B3LYP-D4/C-PCM with no outer waters run on [Cu(H3SiO4)(OH)(H2O)3](aq), square pyramidal, doublet, ligand bound by 1 O, protonated at O ×3; ligand, in any protonation state: silicate finished: bond length from Cu to the ligand's O = 1.947 Å, bond length from Cu to hydroxide = 1.928 Å, shortest bond length from Cu to water = 2.062 Å, longest bond length from Cu to water = 2.416 Å
B3LYP-D4/C-PCM with no outer waters run on [Cu(NO3)(OH)(H2O)3](aq), square pyramidal, doublet, ligand bound by 1 O; ligand, in any protonation state: nitrate finished: bond length from Cu to the ligand's O = 2.014 Å, bond length from Cu to hydroxide = 1.880 Å, shortest bond length from Cu to water = 2.078 Å, longest bond length from Cu to water = 2.303 Å
B3LYP-D4/C-PCM with no outer waters run on [Cu(NO3)(OH)]− in water, linear, singlet, ligand bound by 1 O; ligand, in any protonation state: nitrate finished: bond length from Cu to the ligand's O = 1.910 Å, bond length from Cu to hydroxide = 1.840 Å